r²SCANh gives Cs2Lu4Ga4Hf4O21 (P3) an E_form of -3.1 eV atom⁻¹.